DFT results

Calculations on AlMe3 adsorbed on bare cubic TaN(100), distorted (coverage 0.65 per nm², intact) with r²SCAN+rVV10 (remark: this method missed its lab check; the thin slab distorts; counts from the monomer, though the vapour can be largely dimers; the surface is metastable, as it has a lower form) yield an E_ads (negative for stable adsorption) of -2.47 eV.
Calculations on HfCl4 adsorbed on fluorinated wurtzite ZnO(0001), with 5.6 bridging F per nm² (coverage 0.92 per nm², intact) with HSE06-D3//r²SCAN+rVV10 (remark: not checked against measurements; the slab has an unscreened polarization field; a bond of the surface opens) yield an E_ads (negative for stable adsorption) of -3.15 eV.
Calculations on HF on Ir(111) bearing a (2×2) quarter layer of O at fcc sites (0.98 intact molecules per nm²) with r²SCAN+rVV10 (remark: not checked against measurements; at best metastable, as a reacted form is lower in r2SCAN+rVV10) yield an E_ads (negative for stable adsorption) of -0.39 eV.
With r²SCAN+rVV10//rev-vdW-DF2, we obtain for TiCl4 adsorbed on Si/Ti-terminated C54-TiSi2(131) (axes a < b < c) (remark: the same calculation in rev-vdW-DF2 missed its lab check) an adsorption energy (negative values indicate binding) of -3.49 eV and a formation energy, ΔE_form, using solid Ti, HCl gas and H2 gas as references of -8.54 eV.
Calculations on SiF3N(CH3)2(ads) on Mo3Si(110) with Si termination with optB88-vdW//rev-vdW-DF2 (remark: the same calculation in rev-vdW-DF2 missed its lab check) yield an adsorption energy (negative values indicate binding) of -0.68 eV and a ΔE_form against gas-phase CH4, NH3, SiH4, HF and H2 of -3.46 eV.
Calculations on Ni(CH2CHCH2)2 adsorbed on Ni-terminated δ-Ni2Si(100) (axes b < a < c) with r²SCAN+rVV10//rev-vdW-DF2 (remark: the same calculation in rev-vdW-DF2 missed its lab check) yield an adsorption energy (negative values indicate binding) of -3.20 eV and a formation energy, ΔE_form, using solid Ni, CH4 gas and H2 gas as references of 4.87 eV.
With r²SCAN+rVV10, we obtain for GaEt3 adsorbed on bare Rh(111) (1.01 intact molecules per nm²) (remark: this method missed its lab check; at best metastable, as a reacted form is lower in r2SCAN+rVV10) an E_ads (negative for stable adsorption) of -1.05 eV.
With ωB97M-V//r²SCAN+rVV10, we obtain for atomic nitrogen on an unsupported WS2 monolayer (adsorbate loading of 0.72 per nm²) (remark: not checked against measurements; at best metastable, as a reacted form is lower in r2SCAN+rVV10) an E_ads (negative for stable adsorption) of -0.75 eV and an adsorption energy relative to ½ N2 of 4.25 eV.
Calculations on GaMe3 adsorbed on a free sheet of graphene (coverage 0.77 per nm², intact) with rev-vdW-DF2//r²SCAN+rVV10 (remark: not checked against measurements) yield an E_ads (negative for stable adsorption) of -0.47 eV.
With vdW-DF2, we obtain for TaF5 on Ru(0001)-(1×1)-H with H in fcc hollow sites (0.99 intact molecules per nm²) (remark: not checked against measurements; counts from the monomer, though the vapour can be largely dimers) an E_ads (negative for stable adsorption) of -0.29 eV.
Calculations on Si2H6 on an a-Al2O3 surface with an OH density of 7.2 nm⁻² (0.90 intact molecules per nm²) with r²SCAN+rVV10 (remark: not checked against measurements; one small patch, and a learned potential made the glass; the surface is metastable, as it has a lower form) yield an E_ads (negative for stable adsorption) of -0.63 eV.
Calculations on Co(tmeda)Cl2 adsorbed on Co/Si-terminated CoSi(100) precovered with 14.1 Si per nm² (1.56 nm² cell, tmeda: tetramethylethylenediamine) with rev-vdW-DF2 (remark: this method missed its lab check on clean surfaces; the surface itself rearranges; an adsorbed state may be short-lived) yield an adsorption energy (negative values indicate binding) of -2.30 eV.
With rev-vdW-DF2//r²SCAN+rVV10, we obtain for adsorbed TiCl4 on hydroxylated bixbyite-type In2O3(111), 3.4 bridging OH/nm² (0.56 intact molecules per nm²) (remark: not checked against measurements; a bond of the surface opens) an E_ads (negative for stable adsorption) of -2.09 eV.
Calculations on MeNCH2 adsorbed on bare Cu(111) (coverage 1.14 per nm², intact) with vdW-DF2 (remark: the same calculation in r2SCAN+rVV10 missed its lab check) yield an E_ads (negative for stable adsorption) of -0.57 eV.
With r²SCAN+rVV10//rev-vdW-DF2, we obtain for the RhH(PF3)4 adsorbate on the Al/Rh-terminated RhAl(110) facet (remark: the same calculation in rev-vdW-DF2 missed its lab check) an adsorption energy (negative values indicate binding) of -0.72 eV and a reaction energy to form it from solid rhodium and gaseous HF, PH3 and H2 of -9.08 eV.
Calculations on BCl3/Ni(111) with optB88-vdW//rev-vdW-DF2 (remark: the same calculation in rev-vdW-DF2 missed its lab check) yield an adsorption energy (negative values indicate binding) of -1.09 eV and a formation energy relative to HCl(g), BH3(g) and H2(g) of -3.52 eV.
With optB88-vdW//rev-vdW-DF2, we obtain for AlH3(N(CH3)3) adsorbed on Mo(110) precovered with 5.3 Br per nm² (supercell area of 1.12 nm²) (remark: the same calculation in rev-vdW-DF2 missed its lab check on clean surfaces; the layer rearranges into a higher form than its reference, and a lower one may exist; it may split as it lands) an adsorption energy (negative values indicate binding) of -2.79 eV.
Calculations on atomic Cl adsorbed on Si-terminated tetragonal MoSi2(112) precovered with 4.0 N(CH3)2 per nm² (supercell area of 1.24 nm²) with RPBE//rev-vdW-DF2 (remark: the same calculation in rev-vdW-DF2 missed its lab check on clean surfaces) yield an adsorption energy (negative values indicate binding) of -2.98 eV and an adsorption energy difference from the bare surface (positive if weaker) of 0.47 eV.
With rev-vdW-DF2, we obtain for AlI3 adsorbed on Al-terminated θ-CuAl2(001) precovered with 3.8 (Cp) per nm² (supercell area of 1.83 nm²) (remark: this method missed its lab check on clean surfaces; the surface itself rearranges; the search may have missed a lower arrangement of the layer) an adsorption energy (negative values indicate binding) of -1.40 eV.
With ωB97M-V//r²SCAN+rVV10, we obtain for benzotriazole adsorbed on α-quartz SiO2(0001) with 9.7 geminal silanols per nm² (0.70 intact molecules per nm²) (remark: the same calculation in r2SCAN+rVV10 missed its lab check) an E_ads (negative for stable adsorption) of -0.81 eV.
Calculations on AlH2(CH3) adsorbed on Al-terminated γ-TiAl(110) with RPBE//rev-vdW-DF2 (remark: the same calculation in rev-vdW-DF2 missed its lab check) yield an adsorption energy (negative values indicate binding) of -1.50 eV and a formation energy, ΔE_form, using solid Al, CH4 gas and H2 gas as references of 0.05 eV.
With ωB97M-V//r²SCAN+rVV10, we obtain for SiF4 adsorbed on fluorinated monoclinic ZrO2(-111), with 18.0 F per nm² (coverage 0.75 per nm², intact) (remark: not checked against measurements; the surface is metastable, as it has a lower form) an E_ads (negative for stable adsorption) of -0.46 eV.
Calculations on GeH4 adsorbed on H-terminated Si(111), with one H on each top Si atom (0.87 intact molecules per nm²) with rev-vdW-DF2//r²SCAN+rVV10 (remark: not checked against measurements) yield an E_ads (negative for stable adsorption) of -0.14 eV.
Calculations on the H2O adsorbate on the Al/Co-terminated CoAl(110) facet with RPBE//rev-vdW-DF2 (remark: the same calculation in rev-vdW-DF2 missed its lab check) yield an adsorption energy (negative values indicate binding) of -0.12 eV.
With r²SCAN+rVV10, we obtain for atomic O adsorbed on GaN(0001), with NH2 on three in four of the top Ga atoms and NH3 on the rest (coverage 0.95 per nm²) (remark: not checked against measurements; the slab has an unscreened polarization field) an E_ads (negative for stable adsorption) of -2.83 eV and an adsorption energy relative to ½ O2 of 0.00 eV.
Calculations on adsorbed B2H6 on clean CoSi2(111) with a Si–Co–Si triple layer as the outermost layer (0.91 intact molecules per nm²) with rev-vdW-DF2 (remark: not checked against measurements; at best metastable, as a reacted form is lower in r2SCAN+rVV10) yield an E_ads (negative for stable adsorption) of -0.24 eV.
Calculations on clean monoclinic HfO2(-111) substrate after CHF3 adsorption (0.76 intact molecules per nm²) with ωB97M-V//r²SCAN+rVV10 (remark: not checked against measurements) yield an E_ads (negative for stable adsorption) of -0.77 eV.
With rev-vdW-DF2, we obtain for HBr adsorbed on bare Ti(0001) (coverage 0.84 per nm², intact) (remark: the same calculation in r2SCAN+rVV10 missed its lab check; the program warned about an electronic state; at best metastable, as a reacted form is lower in r2SCAN+rVV10) an E_ads (negative for stable adsorption) of -0.46 eV.
Calculations on NEt3 adsorbed on bare TiN(100) (0.86 intact molecules per nm²) with r²SCAN+rVV10 (remark: this method missed its lab check) yield an E_ads (negative for stable adsorption) of -1.16 eV.
With HSE06-D3//r²SCAN+rVV10, we obtain for HfCl4 on an a-InGaZnO4 surface with an OH density of 6.9 nm⁻² (0.86 intact molecules per nm²) (remark: not checked against measurements; one small patch, and a learned potential made the glass; the surface is metastable, as it has a lower form; a bond of the surface opens) an E_ads (negative for stable adsorption) of -3.17 eV.
Calculations on atomic F adsorbed on Si-terminated PtSi(011) (axes b < a < c) with r²SCAN+rVV10//rev-vdW-DF2 (remark: the same calculation in rev-vdW-DF2 missed its lab check) yield an adsorption energy (negative values indicate binding) of -5.71 eV and a formation energy w.r.t. HF(g) + H2(g) of -2.03 eV.
Calculations on cyclo[CH(SiI3)CHCHCHCH] adsorbed on Ni/Si-terminated NiSi(111) with r²SCAN+rVV10//rev-vdW-DF2 (remark: the same calculation in rev-vdW-DF2 missed its lab check) yield an adsorption energy (negative values indicate binding) of -2.41 eV and a formation energy w.r.t. HI(g) + SiH4(g) + CH4(g) + H2(g) of 2.08 eV.